Calculated properties

[r²SCAN] amorphous InGaZnO4 of low density (4.75 g/cm³), O atom (bonded to 2 In, 1 Ga and 1 Zn; 3.80 Å from the defect) at an O vacancy holding two H (charge +2; as one H on metal and a hydroxyl; the missing O was bonded to 2 In, 1 Ga and 1 Zn; nearest metals Ga at 1.9 Å, In at 2.2 Å, In at 2.6 Å, Zn at 2.6 Å and Zn at 3.5 Å) (remark: not checked against measurements; a learned potential made the glass; without the cell's charged background, about 0.2 eV higher per unit of positive charge; with the core hole its sign may differ): initial-state O 1s core-level binding energy shift relative to the O average in the defect-free film = 0.24 eV, initial-state O 1s core-level shift (CLS) from the same atom's binding energy in the pristine structure = 0.34 eV